Crystal & Space group & System & Theory & Remark & Change in the relaxed work of separation per Ca atom (its segregation energy from the crystal to the new surface, negative if it embrittles) [eV] & Relative change in the relaxed work of separation (from the pure crystal's) [%] & Relaxed work of separation (both faces together) [J/m²] \\
\hline
Al$_{2}$O$_{3}$ & R$\bar{3}$c & (01$\bar{1}$2) cleavage with Ca replacing Al atoms at the fracture plane, corundum-type structure, 2.05 Ca per nm² or 1 per 2 primitive cells of the plane, neutral cell, cut between atomic planes 1.35 Å apart, with O outermost on both sides & HSE06 on r²SCAN geometries & not checked against measurements; may depend on the slab's thickness & -3.06 & -27.6 & 2.63 \\